Simulation summary

With DFT (PBEsol), we obtain for a neutral cobalt-on-lanthanum antisite in NiCoLa2N (space group P4/mmm) (30 atoms per supercell, pure elements as reference) (remark: doubtful: the cell's symmetry or starting geometry may have kept it from a lower structure) a formation energy of 3.72 eV.
Calculations on a neutral vacant scandium site (next to 6 Hf and 6 Sc) in Hf2Sc7 (space group P-31m) (27-site supercell) with rev-vdW-DF2 yield a density of states within about 0.4 eV of the Fermi energy of 1.628 states/eV per atom.
Calculations on Au substituting for Zn in CsMg2Zn2As3 (space group Pmmm) (1 in 8) with DFT (PBEsol) yield a ΔE_sub of 0.55 eV.
With MS-PBEl, we obtain for a neutral silver-on-chlorine antisite in PbAgCs2Cl6 (space group I4/m) (40 atoms per supercell, pure elements as reference) (remark: doubtful: it includes the strain energy of another functional's geometry) a formation energy of 1.43 eV.
Calculations on Fe2Cs2IBr5 (space group Cm) with SevenNet-l3i5 (machine-learned potential) yield an atomic volume of 42.4 Å^3/atom.
Calculations on Pb substituting for Ga (site 2 of 3) in In2Ga3AlP6 (space group Pm) (1 in 6) with PBEsol+D3(BJ) (remark: doubtful) yield a net spin magnetisation per cell of 0.192 μB and a max. atomic spin moment m_s of 0.027 μB.
Calculations on Sc substituting for Zr in MgZrRhIn (space group F-43m) (1 in 16) with hybrid DFT (HSE06) yield a calculated width of the largest electronic gap close to E_F of 0.660 eV and a calculated HOMO-LUMO gap of 0.000 eV.
Calculations on a neutral vacant chlorine site in InCdRbCl6 (space group P312) (27 atoms per supercell, pure elements as reference) with DFT (PBEsol) yield a formation energy of 2.86 eV.
With r²SCAN+SOC, we obtain for Cs2TlCl5 (space group I4mm) an effective mass of electrons of 0.78 m0.
Calculations on Al5PAsSb3(010) (space group Imm2) (4.2 Å slab) with DFT (PBEsol) yield a calculated VBM–CBM gap of 1.02 eV.
With AM05, we obtain for iron dititanate (space group P-1) a calculated width of the largest electronic gap close to E_F of 0.588 eV and a calculated HOMO-LUMO gap of 0.000 eV.
Calculations on a neutral vacant tin site (site 2 of 3) in Sn4Ir3RhCa2 (space group P-4m2) (30-site supercell) with r²SCAN+SOC yield a density of states within about 0.4 eV of the Fermi energy of 0.463 states/eV per atom.
Calculations on Sc4Ru3Fe (space group I4/mmm) with MACE-MPA-0 (machine-learned potential) yield a lowest Γ-point phonon frequency excluding acoustic modes (imaginary reported as negative) of 91.73 1/cm.
Calculations on a selenium-for-iodine substitution in VZrI6 (space group P-31m) (on 1 of 18 sublattice sites) with PET-OMat-S+D3(BJ) (machine-learned potential) (remark: not the ground state) yield a ΔE_sub of 0.74 eV.
Calculations on Fr3YLu2S6 (space group C2/m) with DFT (PBEsol) yield an isotropic aggregate V_P of 3.631 km/s, a transverse elastic wave velocity in the polycrystal of 2.111 km/s and a Debye temperature Θ_D from the average sound velocity of 230.0 K.
Calculations on NiCo2AgF8(100) (space group Cmmm) (9.9 Å slab) with DFT (r2SCAN) (remark: not the ground state) yield an electron work function of 6.36 eV.
Calculations on MgCd4Te5 (space group R3m) with DFT (r2SCAN) yield a calculated smallest valence-to-conduction band gap at the same k-point of 1.388 eV.
Calculations on AlMoTiC (space group P63mc) with HISS yield a density of states within about 0.2 eV of the Fermi energy of 0.334 states/eV per atom.
With r²SCAN+SOC, we obtain for NbHfN2 (space group Pbcm) a density of states within about 0.4 eV of the Fermi energy of 0.293 states/eV per atom.
As measured, CdGeP2 (I-42d) has a band gap of 1.8 eV (chalcopyrite, 298 K). Calculations on cadmium germanium phosphide chalcopyrite with DFT (LDA) yield a calculated width of the largest electronic gap close to E_F of 0.671 eV and a calculated HOMO-LUMO gap of 0.671 eV.
Calculations on a cadmium-for-manganese substitution (site 1 of 2) in Mn2Ti3 (space group P4/mmm) (on 1 of 16 sublattice sites) with DFT (r2SCAN) (remark: doubtful: the cells may be in different spin or electronic states, so their differences needn't come from the stated change) yield a ΔE_sub of 0.52 eV.
With DFT (r2SCAN), we obtain for ScYCS(11-20) (space group P63mc) (7.1 Å slab) an EA of 2.52 eV.
With r²SCAN+D3(BJ), we obtain for GaAgSc(10-10) (space group P-62m) (19.2 Å slab) an electron work function of 3.92 eV.
Calculations on La6CN2(100) (space group P-1) (10.7 Å slab) with DFT (PBEsol) yield a mean distance to the closest neighbouring atom of 2.418 Å, a separation of the film's two opposite outermost atomic planes of 9.482 Å and a smallest interatomic separation of 2.236 Å.